Compound, Symmetry, System, Functional, Remark, Result
cubic Laves phase Al2Lu, Fd-3m, r2SCAN structure, HSE06 + Boltzmann transport with a constant mean free path, the same calculation in r2SCAN missed its lab check, apparent Hall density at T = 295 K based on the magnitude of the average R_H 2.07 ×10²² cm⁻³; Hall mobility at 295 K normalized to a 1 nm mean free path 2.09 cm²/(V s)
Ni4ZrP2, "P42/mnm, tetragonal", r2SCAN lattice parameters and atomic positions, PBEsol + Boltzmann transport with a constant mean free path, the same calculation in r2SCAN missed its lab check, apparent Hall density at T = 295 K based on the magnitude of the average R_H 13.3 ×10²² cm⁻³; Hall mobility at 295 K normalized to a 1 nm mean free path 0.388 cm²/(V s)
Re4YSi2, "P42/mnm, tetragonal", r2SCAN lattice parameters and atomic positions, LAK + Boltzmann transport with a constant mean free path, the same calculation in r2SCAN missed its lab check; so anisotropic that a polycrystal's value can lie far from the mean, apparent Hall density at T = 295 K based on the magnitude of the average R_H 7.88 ×10²² cm⁻³; Hall mobility at 295 K normalized to a 1 nm mean free path 0.468 cm²/(V s)
SnAuLi2, "F-43m, cubic", r2SCAN lattice parameters and atomic positions, LAK + Boltzmann transport with a constant mean free path, the same calculation in r2SCAN missed its lab check, apparent Hall density at T = 295 K based on the magnitude of the average R_H 2.69 ×10²² cm⁻³; Hall mobility at 295 K normalized to a 1 nm mean free path 1.94 cm²/(V s)
Ni3Bi2Se2, C2/m, "r2SCAN structure, axes c < b < a", r²SCAN + Boltzmann transport with a constant mean free path, "this method missed its lab check; the bands' parts of the mean Hall coefficient nearly cancel, so unequal scattering could change even its sign", apparent Hall density at T = 295 K based on the magnitude of the average R_H 3.97 ×10²² cm⁻³; Hall mobility at 295 K normalized to a 1 nm mean free path 0.697 cm²/(V s)
PtSn4-type Sn4Ir, -, "r2SCAN cell and atomic positions, with b > a > c", HSE06 + Boltzmann transport with a constant mean free path, the same calculation in r2SCAN missed its lab check, apparent Hall density at T = 295 K based on the magnitude of the average R_H 1.21 ×10²² cm⁻³; Hall mobility at 295 K normalized to a 1 nm mean free path 2.58 cm²/(V s)
Zr5Al3C, P63/mcm, r2SCAN structure, r²SCAN + Boltzmann transport with a constant mean free path, "this method missed its lab check; the bands' parts of the mean Hall coefficient nearly cancel, so unequal scattering could change even its sign; so anisotropic that a polycrystal's value can lie far from the mean", apparent Hall density at T = 295 K based on the magnitude of the average R_H 3.27 ×10²² cm⁻³; Hall mobility at 295 K normalized to a 1 nm mean free path 1.19 cm²/(V s)
K4P3, "Cmcm, orthorhombic", "r²SCAN geometry, a < b < c setting", PBEsol + Boltzmann transport with a constant mean free path, "the same calculation in r2SCAN missed its lab check; without dispersion, so weakly bound layers or chains may lie too far apart; so anisotropic that a polycrystal's value can lie far from the mean; numerically unsure, as it hardly conducts in one direction", apparent Hall density at T = 295 K based on the magnitude of the average R_H 0.170 ×10²² cm⁻³
NiZr2As2, "P63/mmc, hexagonal", r2SCAN lattice parameters and atomic positions, LAK + Boltzmann transport with a constant mean free path, the same calculation in r2SCAN missed its lab check, apparent Hall density at T = 295 K based on the magnitude of the average R_H 0.236 ×10²² cm⁻³; Hall mobility at 295 K normalized to a 1 nm mean free path 5.84 cm²/(V s)
Zn7Ru9Sb8, "Fm-3m, cubic", r2SCAN lattice parameters and atomic positions, HSE06 + Boltzmann transport with a constant mean free path, the same calculation in r2SCAN missed its lab check; the mean Hall coefficient's sign depends on the scattering that is assumed, apparent Hall density at T = 295 K based on the magnitude of the average R_H 2.23 ×10²² cm⁻³; Hall mobility at 295 K normalized to a 1 nm mean free path 0.652 cm²/(V s)
Au3Rb2, "Immm, orthorhombic", "r²SCAN geometry, a < b < c setting", r²SCAN + Boltzmann transport with a constant mean free path, this method missed its lab check; so anisotropic that a polycrystal's value can lie far from the mean, apparent Hall density at T = 295 K based on the magnitude of the average R_H 1.49 ×10²² cm⁻³; Hall mobility at 295 K normalized to a 1 nm mean free path 1.37 cm²/(V s)
IrZr, "Cmcm, orthorhombic", "at the r2SCAN equilibrium geometry, lattice constants ordered a < c < b", r²SCAN + spin-orbit coupling + Boltzmann transport with a constant mean free path, the same calculation in r2SCAN missed its lab check; so anisotropic that a polycrystal's value can lie far from the mean, apparent Hall density at T = 295 K based on the magnitude of the average R_H 1.16 ×10²² cm⁻³; Hall mobility at 295 K normalized to a 1 nm mean free path 2.96 cm²/(V s)
PbNbS2, P63/mmc, r2SCAN structure, PBEsol + Boltzmann transport with a constant mean free path, the same calculation in r2SCAN missed its lab check; so anisotropic that a polycrystal's value can lie far from the mean, apparent Hall density at T = 295 K based on the magnitude of the average R_H 0.621 ×10²² cm⁻³; Hall mobility at 295 K normalized to a 1 nm mean free path 4.34 cm²/(V s)
ZrGeSb, "P4/nmm, tetragonal", r2SCAN lattice parameters and atomic positions, LAK + Boltzmann transport with a constant mean free path, the same calculation in r2SCAN missed its lab check; so anisotropic that a polycrystal's value can lie far from the mean, apparent Hall density at T = 295 K based on the magnitude of the average R_H 1.74 ×10²² cm⁻³; Hall mobility at 295 K normalized to a 1 nm mean free path 1.93 cm²/(V s)
Pd2B, "Pnnm, orthorhombic", "r2SCAN cell and atomic positions, with b > a > c", LAK + Boltzmann transport with a constant mean free path, the same calculation in r2SCAN missed its lab check; so anisotropic that a polycrystal's value can lie far from the mean, apparent Hall density at T = 295 K based on the magnitude of the average R_H 7.49 ×10²² cm⁻³; Hall mobility at 295 K normalized to a 1 nm mean free path 0.688 cm²/(V s)
NiLu, "Pnma, orthorhombic", "relaxed using the r2SCAN functional, b the shortest axis and a the longest", LAK + Boltzmann transport with a constant mean free path, the same calculation in r2SCAN missed its lab check; so anisotropic that a polycrystal's value can lie far from the mean, apparent Hall density at T = 295 K based on the magnitude of the average R_H 10.5 ×10²² cm⁻³; Hall mobility at 295 K normalized to a 1 nm mean free path 0.433 cm²/(V s)
Heusler SnNi2Lu, -, r2SCAN lattice parameters and atomic positions, LAK + Boltzmann transport with a constant mean free path, the same calculation in r2SCAN missed its lab check, apparent Hall density at T = 295 K based on the magnitude of the average R_H 2.25 ×10²² cm⁻³; Hall mobility at 295 K normalized to a 1 nm mean free path 2.00 cm²/(V s)
RuTaTe4, "Pmn21, orthorhombic", "r²SCAN geometry, a < b < c setting", HSE06 + Boltzmann transport with a constant mean free path, "the same calculation in r2SCAN missed its lab check; without dispersion, so weakly bound layers or chains may lie too far apart; so anisotropic that a polycrystal's value can lie far from the mean", apparent Hall density at T = 295 K based on the magnitude of the average R_H 0.274 ×10²² cm⁻³
GaYI, "P-3m1, trigonal", r2SCAN lattice parameters and atomic positions, HSE06 + Boltzmann transport with a constant mean free path, "the same calculation in r2SCAN missed its lab check; without dispersion, so weakly bound layers or chains may lie too far apart; its Fermi surface is small, so slight doping could change this greatly; so anisotropic that a polycrystal's value can lie far from the mean", apparent Hall density at T = 295 K based on the magnitude of the average R_H 0.369 ×10²² cm⁻³; Hall mobility at 295 K normalized to a 1 nm mean free path 1.04 cm²/(V s)
LiGe, "I41/a, tetragonal", r2SCAN lattice parameters and atomic positions, HSE06 + Boltzmann transport with a constant mean free path, "the same calculation in r2SCAN missed its lab check; its Fermi surface is small, so slight doping could change this greatly", apparent Hall density at T = 295 K based on the magnitude of the average R_H 0.0664 ×10²² cm⁻³; Hall mobility at 295 K normalized to a 1 nm mean free path 3.89 cm²/(V s)
Chevrel phase Mo6InSe8, "R-3, rhombohedral", r2SCAN lattice parameters and atomic positions, HSE06 + Boltzmann transport with a constant mean free path, the same calculation in r2SCAN missed its lab check, apparent Hall density at T = 295 K based on the magnitude of the average R_H 1.79 ×10²² cm⁻³; Hall mobility at 295 K normalized to a 1 nm mean free path 0.799 cm²/(V s)
Mo2Hf, "P63/mmc, hexagonal", r2SCAN lattice parameters and atomic positions, PBEsol + Boltzmann transport with a constant mean free path, the same calculation in r2SCAN missed its lab check, apparent Hall density at T = 295 K based on the magnitude of the average R_H 7.23 ×10²² cm⁻³; Hall mobility at 295 K normalized to a 1 nm mean free path 0.587 cm²/(V s)
Ti3AlC2, P63/mmc, r2SCAN structure, PBEsol + Boltzmann transport with a constant mean free path, the same calculation in r2SCAN missed its lab check; so anisotropic that a polycrystal's value can lie far from the mean, apparent Hall density at T = 295 K based on the magnitude of the average R_H 1.09 ×10²² cm⁻³; Hall mobility at 295 K normalized to a 1 nm mean free path 2.92 cm²/(V s)
Be5Pd, "F-43m, cubic", r2SCAN lattice parameters and atomic positions, PBEsol + Boltzmann transport with a constant mean free path, the same calculation in r2SCAN missed its lab check, apparent Hall density at T = 295 K based on the magnitude of the average R_H 0.739 ×10²² cm⁻³; Hall mobility at 295 K normalized to a 1 nm mean free path 3.25 cm²/(V s)